Within r2SCAN ΔSCF on r2SCAN+rVV10 geometries, a C atom (in C6H17HfN2; bonded to 3 H and C; one of 2 alike) of the adsorbed product of the step O-Hf(NEtMe)3* + H2 → O-HfH(NEtMe)2* + HNEtMe (earlier: Hf(NEtMe)4 binds at O-H and loses NEtMe as HNEtMe) on α-cristobalite SiO2(101) with 4.9 single silanols per nm² (coverage 0.61 per nm²) (remark: its lab check passed, but had no case like this; the product may have lower forms) is found to have a C 1s core-level binding energy (CLBE, from the surface's pre-adsorption vacuum level, aligned to one measured peak) of 289.74 eV.

A Hf atom (in HfI3; bonded to 3 I, and to 3 O of the surface) of reacted HfI4 (split into HfI3 (on Hf and O) and I (on Hf)) on hydroxylated (-111) surface of monoclinic HfO2 with 2.3 terminal and 2.3 bridging OH groups per nm² (coverage 0.76 × 10¹⁴ cm⁻²) was studied in HSE06 ΔSCF on r2SCAN+rVV10 geometries (remark: its lab check passed, but had no case like this; its calibration, in a metal, may not carry over; other products may be lower; less sure for a transition metal in a compound), where its Hf 4f7/2 core-level binding energy (CLBE, from the surface's pre-adsorption vacuum level, aligned to one measured peak) equals 21.93 eV.

H2S on beta-Si3N4 (0001) having 6.0 OH/nm² plus 6.0 NH/nm² (not dissociated, surface concentration 0.67E14 cm-2) was studied in r2SCAN+rVV10 (remark: the surface is metastable, as it has a lower form), where its length of the shortest S-H···O H-bond, measured from the adsorbate H atom to the acceptor equals 2.26 Å and its largest change in S-H bond length on adsorption equals 0.007 Å.

Within r2SCAN+rVV10 on rev-vdW-DF2 geometries, an ordered monolayer of the thiol C4H10S (R-SH → RS* + ½ H2, R = butyl) on unmodified copper (111) (Γ = 4.55 molecules nm⁻², 1/cell) (remark: not checked against measurements; without the metal adatoms that real thiolates bind) is found to have a grafting energy per molecule from the vapour onto the ungrafted surface (favourable when negative) of -1.59 eV.

The ligand transfer F* + GeCl4 → Cl* + GeFCl3, which hands Cl to a top Al atom (originally bonded to 5 F) on surface site with coordination number 5 on α-AlF3(01-12) (1.92 nm² slab cell) was studied in r2SCAN+rVV10, where its QTAIM charge of the reacting F atom in the transition state equals -0.83 e, its QTAIM charge of the reacting Ge atom in the transition state equals 2.06 e and its QTAIM charge of the reacting Cl atom in the transition state equals -0.67 e.

An O atom (neighbours Ga at 1.84 Å (which has 3 O), Zn at 1.94 Å (4 O), Zn at 1.95 Å (4 O), Zn at 2.36 Å (5 O); 3.33 Å from the defect) at an O vacancy (charge 0; the missing O was bonded to 2 Ga and 3 Zn; nearest metals Zn at 1.7 Å, Ga at 1.7 Å, Ga at 2.3 Å, Zn at 2.4 Å and Zn at 2.5 Å) in low-density amorphous structure of InGaZnO4 at 5.53 grams per cubic centimetre was studied in HSE06 on r2SCAN geometries (remark: such values missed their lab check; a learned potential made the glass), where its NQCC C_Q for ¹⁷O equals 3.42 MHz and its asymmetry η_Q of the quadrupole coupling tensor equals 0.69.

O occupying an interstitial site at a (111) extrinsic fault in Ge (Fd-3m) (charge state 0) was studied in r2SCAN (VASP), where its q_Bader(O) at the lowest-energy site in or beside the fault equals -1.2 e, its closest oxygen–germanium contact at the energetically preferred site in or adjoining the fault equals 1.788 Å, its Bader charge on O in the bulk-like region far from the fault equals -1.2 e, its distance from O to its nearest Ge neighbor in the bulk-like region far from the fault equals 1.789 Å and its relaxation volume Ω_rel in the bulk-like region distant from the fault equals 13.7 Å3.

Within RPBE, a single Ir adatom on Ir(111) under 3% of biaxial compression (remark: not checked against measurements) is found to have a lowest-barrier direction's hop activation energy of 0.329 eV.

The reaction HfCl4 → HfCl3* + Cl* (dissociative adsorption) on bare a-Al2O3 (A_cell = 1.11 nm²) was studied in r2SCAN+rVV10 (remark: one patch of a glass that a learned potential made; charges from the smooth valence density), where its Bader atomic charge on the reacting O centre at the saddle point equals -1.54 e, its Bader atomic charge on the reacting Al centre at the saddle point equals 2.48 e, its Bader atomic charge on the reacting Hf centre at the saddle point equals 2.44 e and its Bader atomic charge on the reacting Cl centre at the saddle point equals -0.76 e.

A Zn atom (neighbours O at 2.04, 2.09, 2.11, 2.12 and 2.17 Å; H at 1.75 Å; nearest metal In at 3.00 Å; 1.75 Å from the defect) at interstitial H (charge 0; as H on metal; nearest metals Zn at 1.7 Å, Zn at 2.3 Å, In at 2.7 Å, Ga at 2.7 Å and Zn at 3.0 Å) in a-In–Ga–Zn–O with cation ratio In:Ga:Zn = 1:1:2 was studied in LAK on r2SCAN geometries (remark: a learned potential made the glass; the isotropic part lacks core polarization; this form is never the stable one in HSE06), where its ⁶⁷Zn Fermi contact coupling constant equals -35.6 MHz, its ⁶⁷Zn hyperfine coupling A_xx (smallest-magnitude principal value) equals -16.5 MHz, its ⁶⁷Zn hyperfine tensor eigenvalue of second-largest magnitude equals -41.1 MHz and its ⁶⁷Zn HFC tensor principal value of greatest magnitude equals -49.3 MHz.

the gas-phase dissociation Ru(cod)(CO) → Ru(CO) + cod (cod: 1,5-cyclooctadiene) was studied in r2SCAN-D4//ωB97X-D3(BJ) (remark: not checked against measurements), where its 0 K bond dissociation energy equals 2.92 eV.

Within CCSD(T)//ωB97X-D3(BJ), the gas-phase dissociative electron attachment e⁻ + AlF3(NHMe2) → AlF2(NHMe2)⁻ (as loosely held pieces) + F (remark: not checked against measurements) is found to have a thermochemical onset at 0 K of 6.25 eV.